Task: estimate the r²SCAN result for V_Pt^{×} (site 5 of 5) in tetragonal ordered Ta0.5Nb0.5Pt7 (space group P4/mmm, #123) (32-atom cell).
Answer: average outward breathing displacement of the defect's nearest neighbours -0.064 Å and maximum host-atom displacement Δr_max 0.089 Å

Task: estimate the r²SCAN result for V_Ca^{×} (next to 12 Al, 1 Ca and 3 La) in rhombohedral Al8 Ca3 La1 (space group R3m, #160) (48-atom cell).
Answer: average outward breathing displacement of the defect's nearest neighbours -0.024 Å and maximum host-atom displacement Δr_max 0.190 Å

Q: What does r²SCAN give for a neutral Te vacancy (7-fold site) in Sc7Ge2Te2 (space group Imm2) (33-atom cell)?
A: The average outward breathing displacement of the defect's nearest neighbours is -0.101 Å and the maximum host-atom displacement Δr_max is 0.165 Å.

Task: estimate the r²SCAN result for V_In^{×} in tetragonal In1 Ru2 Sn1 (space group P4/mmm, #123) (32-atom cell).
Answer: average outward breathing displacement of the defect's nearest neighbours 0.052 Å and maximum host-atom displacement Δr_max 0.102 Å

Q: What does r²SCAN give for V_In^{×} in monoclinic ordered In0.25Al0.75P0.75As0.25 (space group C2, #5) (48-atom cell)?
A: The average outward breathing displacement of the defect's nearest neighbours is -0.331 Å and the maximum host-atom displacement Δr_max is 0.616 Å.

Q: What does r²SCAN give for Fe_Rh^{×} in cubic Fe4 Pt1 Rh1 (space group F-43m, #216) (24-atom cell)?
A: The average outward breathing displacement of the defect's nearest neighbours is -0.012 Å and the maximum host-atom displacement Δr_max is 0.075 Å.

Task: estimate the r²SCAN result for V_Ti^{×} in cubic N1 Ta1 Ti3 (space group Pm-3m, #221) (40-atom cell).
Answer: average outward breathing displacement of the defect's nearest neighbours -0.006 Å and maximum host-atom displacement Δr_max 0.055 Å

Q: What does r²SCAN give for V_P^{×} (site 1 of 4) in rhombohedral ordered In0.625Ga0.375P0.5As0.5 (space group R3m, #160) (48-atom cell)?
A: The average outward breathing displacement of the defect's nearest neighbours is -0.288 Å and the maximum host-atom displacement Δr_max is 0.363 Å.

Q: What does r²SCAN give for V_Cu^{×} (site 2 of 4) in trigonal Au1 Cu7 Sn8 (space group P-3m1, #164) (48-atom cell)?
A: The average outward breathing displacement of the defect's nearest neighbours is -0.071 Å and the maximum host-atom displacement Δr_max is 0.089 Å.

Q: What does HSE06 give for a neutral Ga-on-Sc antisite (site 1 of 2) in Y3Sc2GaN6 (space group Cm) (36-atom cell)?
A: The average outward breathing displacement of the defect's nearest neighbours is -0.015 Å and the maximum host-atom displacement Δr_max is 0.138 Å.

Q: What does PBEsol give for V_P^{×} (9-fold site) in hexagonal Cr6 P4 Ti1 (space group P-6m2, #187) (33-atom cell)?
A: The average outward breathing displacement of the defect's nearest neighbours is -0.165 Å and the maximum host-atom displacement Δr_max is 0.588 Å.

Q: What does r²SCAN+rVV10 give for a neutral Pt-on-Ti antisite (site 2 of 2) in Ti2Pt2Se7Te (space group Pm) (24-atom cell)?
A: The average outward breathing displacement of the defect's nearest neighbours is -0.026 Å and the maximum host-atom displacement Δr_max is 0.196 Å.

Q: What does r²SCAN give for V_Mg^{×} in hexagonal Ag3 Mg3 Sn1 (space group P6_3/m, #176) (28-atom cell)?
A: The average outward breathing displacement of the defect's nearest neighbours is -0.055 Å and the maximum host-atom displacement Δr_max is 0.237 Å.

Task: estimate the PBEsol result for V_Rh^{×} in tetragonal Al4 Eu1 Rh1 Si2 (space group P4/mmm, #123) (32-atom cell).
Answer: average outward breathing displacement of the defect's nearest neighbours -0.047 Å and maximum host-atom displacement Δr_max 0.047 Å

Q: What does r²SCAN give for Ni_Pt^{×} (next to 4 Fe, 4 Ni and 4 Pt) in orthorhombic Fe2 Ni3 Pt3 (space group F222, #22) (32-atom cell)?
A: The average outward breathing displacement of the defect's nearest neighbours is -0.042 Å and the maximum host-atom displacement Δr_max is 0.053 Å.

Task: estimate the r²SCAN result for V_Cd^{×} in tetragonal ordered Cd0.5Hg0.25Zn0.25Se (space group P-4m2, #115) (32-atom cell).
Answer: average outward breathing displacement of the defect's nearest neighbours -0.208 Å and maximum host-atom displacement Δr_max 0.234 Å

Q: What does r²SCAN give for Ga_Ti^{×} (site 2 of 3) in orthorhombic Ga6 Ti5 V1 (space group Immm, #71) (36-atom cell)?
A: The average outward breathing displacement of the defect's nearest neighbours is -0.007 Å and the maximum host-atom displacement Δr_max is 0.135 Å.

Task: estimate the PBEsol result for a neutral Rh vacancy (site 2 of 2) in FeRh2Co (space group I-4m2) (32-atom cell).
Answer: average outward breathing displacement of the defect's nearest neighbours -0.056 Å and maximum host-atom displacement Δr_max 0.096 Å

Q: What does r²SCAN give for V_Ga^{×} (3-fold site) in tetragonal Ga6 Y1 (space group P4/nbm, #125) (28-atom cell)?
A: The average outward breathing displacement of the defect's nearest neighbours is -0.055 Å and the maximum host-atom displacement Δr_max is 0.717 Å.

Q: What does PBEsol give for a neutral Y-on-In antisite (site 2 of 2) in KYIn2Br6 (space group R3) (30-atom cell)?
A: The average outward breathing displacement of the defect's nearest neighbours is -0.341 Å and the maximum host-atom displacement Δr_max is 0.562 Å.

Q: What does r²SCAN+D3(BJ) give for Ga_Se^{×} (site 4 of 7) in monoclinic ordered In0.625Ga0.375Te0.125Se0.875 (space group Pm, #6) (32-atom cell)?
A: The average outward breathing displacement of the defect's nearest neighbours is -0.299 Å and the maximum host-atom displacement Δr_max is 0.763 Å.

Task: estimate the r²SCAN result for V_Sn^{×} in cubic Au1 Cu4 Sn1 (space group F-43m, #216) (24-atom cell).
Answer: average outward breathing displacement of the defect's nearest neighbours -0.068 Å and maximum host-atom displacement Δr_max 0.300 Å

Task: estimate the r²SCAN result for V_As^{×} in rhombohedral As3 La8 Pt1 Te4 (space group R-3m, #166) (32-atom cell).
Answer: average outward breathing displacement of the defect's nearest neighbours 0.043 Å and maximum host-atom displacement Δr_max 0.138 Å

Task: estimate the r²SCAN result for V_Si^{×} in tetragonal Cu2 Sc1 Si2 (space group I4/mmm, #139) (25-atom cell).
Answer: average outward breathing displacement of the defect's nearest neighbours -0.122 Å and maximum host-atom displacement Δr_max 0.275 Å

Task: estimate the r²SCAN result for a neutral Sn-on-Cu antisite in Cu6SnO8 (space group Fm-3m) (30-atom cell).
Answer: average outward breathing displacement of the defect's nearest neighbours 0.042 Å and maximum host-atom displacement Δr_max 0.107 Å

Task: estimate the r²SCAN result for V_Zn^{×} (8-fold site) in tetragonal Ca2 Ga4 Sn1 Zn3 (space group P-4m2, #115) (30-atom cell).
Answer: average outward breathing displacement of the defect's nearest neighbours 0.013 Å and maximum host-atom displacement Δr_max 0.128 Å

Task: estimate the r²SCAN result for V_Zn^{×} (site 1 of 3) in trigonal ordered Mg0.125Zn0.875S (space group P3m1, #156) (32-atom cell).
Answer: average outward breathing displacement of the defect's nearest neighbours -0.024 Å and maximum host-atom displacement Δr_max 0.074 Å

Task: estimate the r²SCAN result for Hf_Ti^{×} (site 2 of 3) in monoclinic Hf2 N6 Ti3 V1 (space group Pm, #6) (24-atom cell).
Answer: average outward breathing displacement of the defect's nearest neighbours 0.026 Å and maximum host-atom displacement Δr_max 0.057 Å

Task: estimate the r²SCAN result for Ir_V^{×} in rhombohedral Ir3 V1 Y2 (space group R-3m, #166) (24-atom cell) (remark: doubtful: the result may have an error that comes from the set-up or the analysis).
Answer: average outward breathing displacement of the defect's nearest neighbours 0.079 Å

Q: What does r²SCAN give for a neutral Zr vacancy in Hf2ZrC3 (space group C2/m) (24-atom cell)?
A: The average outward breathing displacement of the defect's nearest neighbours is 0.096 Å and the maximum host-atom displacement Δr_max is 0.102 Å.

Q: What does r²SCAN give for V_Pd^{×} in trigonal As1 Pd1 Y1 (space group P31m, #157) (27-atom cell)?
A: The average outward breathing displacement of the defect's nearest neighbours is 0.001 Å and the maximum host-atom displacement Δr_max is 0.076 Å.

Q: What does r²SCAN give for Co_Zn^{×} in tetragonal Co1 Pd6 Zn1 (space group P4/mmm, #123) (32-atom cell)?
A: The average outward breathing displacement of the defect's nearest neighbours is -0.009 Å and the maximum host-atom displacement Δr_max is 0.021 Å.